First-principles data

Crystal	Symmetry	Case	Theory	Remark	Result
ZrCp(NMe2)3 adsorbed on bare monoclinic HfO2(-111)	-	coverage 0.76 per nm², intact	HSE06-D3//r²SCAN+rVV10	not checked against measurements	adsorption energy, defined as E(adsorbate/surface) − E(surface) − E(free adsorbate) -3.30 eV
cubic Y2O3	Ia-3	vacancy of Y, charge -2, spin 1/2, on the Y site with 6 O at a mean 2.28 Å, about C1 symmetry, nucleus: Y with 6 O at 2.11 to 2.41 Å, 2.41 Å from the atom with the most spin	HSE06	this charge is never the stable one	integrated spin magnetization in the atom's Voronoi volume -0.005 electrons; s contribution to the site's PAW-sphere spin magnetisation -0.001 electrons; net p-electron spin within the atom's projector augmented-wave sphere -0.002 electrons; atomic d spin population ρ_d (PAW sphere) -0.006 electrons; f-projected spin magnetization within the atom's PAW sphere 0.001 electrons